Computed values

a free-standing (101) film of 8 cation layers cut from polar orthorhombic (Pca21) ZrO2 (polar axis c, with 1 × (O replaced by NH) on each face per 37 Å² cell) was studied in LDA on r2SCAN+rVV10 geometries (remark: not checked against measurements), where its E_rel of the parent crystal (reference: bulk monoclinic P21/c) equals 40.1 meV per cation.
a free-standing (001) film of 5 cation layers cut from polar orthorhombic (Pca21) Hf0.5Zr0.5O2 (polar axis c, Hf and Zr in alternate planes, bare, faces named by its polarization as cut) was studied in r2SCAN+rVV10 (remark: not checked against measurements), where its E_rel of the parent crystal (reference: bulk monoclinic P21/c) equals 39.3 meV per cation.
Within r2SCAN+rVV10, a polar o-phase (Pca21) HfO2 (110) film with 8 layers of metal ions and vacuum on both sides (polar axis c, with 3 × (O replaced by 2 F) on each face per 36 Å² cell) (remark: not checked against measurements) is found to have an E_rel of the parent crystal (reference: bulk monoclinic P21/c) of 44.8 meV per cation.